## CsLi₂AcBi₂ [P-3m1]
r2SCAN+rVV10 results
Bi 6s-band center vs. VBM (occupied states): -9.87 eV
6p orbital population per Bi atom (occupied states): 4.3
Bi 6p-band center vs. VBM (occupied states): -1.30 eV

## La₂Ni₂Zn₁₅ [R-3m]
r2SCAN results
volume per atom: 16 Å3/atom

## CuMg₁₄AlO₁₆ [Pmmm]
r2SCAN results
⟨V_Bader⟩(Cu): 10.7 Å3
⟨V_Bader⟩(Mg): 4.5 Å3
⟨V_Bader⟩(Al): 3.3 Å3
⟨V_Bader⟩(O): 13.8 Å3

## Ni₉InSn₂ [P4/mmm]
r2SCAN results
total spin moment M_spin with spin–orbit coupling (SOC): 1.42 μB per formula unit

## hexagonal tricobalt nitride
r2SCAN results
shear elastic modulus: 95.6 GPa
E-modulus: 248 GPa
Poisson ratio (ν): 0.30
crystallographic density Dx: 8.19 g cm⁻³
bulk modulus (K): 203 GPa
elastic anisotropy index Aᵁ: 0.05
measured: Co3N (hexagonal close-packed): density = 7.92 g/cm³

## YIr₂Ga₅ [Immm]
r2SCAN results
DOS(EF): 0.38 per eV per atom

## K₂Mn₃V₂O₈(CO₃) [P6₃/m]
r2SCAN+U results
E_form: -2.2 eV atom⁻¹

## TmSCl [Pmmn]
r2SCAN+rVV10 results
CBM effective mass: 0.74 m₀

## KLaRhO3 [C2/m]
r2SCAN results
Rh–O nearest-neighbor distance: 1.94 angstrom
La–O nearest-neighbor distance: 2.37 angstrom
K–O nearest-neighbor distance: 2.73 angstrom

## Cu₅Au [Cmmm]
r2SCAN results
elastic stiffness constant C44: 73.3 GPa
elastic stiffness constant C55: 78.8 GPa
elastic stiffness constant C66: 73.1 GPa

## Sc₄Rh₂PtAu [R-3m]
r2SCAN results
⟨V_Bader⟩(Sc): 10.3 Å3
⟨V_Bader⟩(Rh): 23.7 Å3
⟨V_Bader⟩(Pt): 26.1 Å3
⟨V_Bader⟩(Au): 25.8 Å3

## Fe₈As [I4/mmm]
r2SCAN results
d ln M/d ln V: 0.56
bulk modulus (K): 159 GPa